Within r2SCAN+rVV10, a single iridium adatom on gold (111) subjected to 1.5% in-plane biaxial compression (remark: functionals disagree on its spin) is found to have a minimum adatom–Au distance in the ground-state adsorption geometry of 2.56 Å, an adatom z coordinate at its ground-state site, with the clean surface's topmost atom at z = 0 of 1.82 Å, a Bader charge at the most stable site of 0.02 e, an absolute value of the Hirshfeld-projected spin moment on the adatom, most stable site of 1.35 μ_B and a hcp−fcc hollow-site energy difference of 0.085 eV.